Formula; System; Method; Quadrupole coupling eQVzz/h of ⁶⁹Ga [MHz]; Net spin on the atom (in its Voronoi cell) [electrons]
Ga1 N1; copper substituting for gallium (Cu_Ga), charge +1, spin 3/2, about C3v symmetry, nucleus: Ga with 4 N at 1.93 to 1.97 Å, 3.2 Å from the atom with the most spin, mean of 9 alike; r²SCAN on HSE06 geometries; 8.42; 0.001
monoclinic Ga2O3; pair made of a gallium vacancy and germanium substituting for gallium (V_Ga–Ge_Ga), charge 0, spin 1, on the Ga site with 4 O at a mean 1.84 Å and the Ga site with 4 O at a mean 1.84 Å, about C2h symmetry, nucleus: Ga with 6 O at 1.92 to 2.08 Å, 1.98 Å from the atom with the most spin, mean of 4 alike; PBEsol on HSE06 geometries; 10.6; -0.006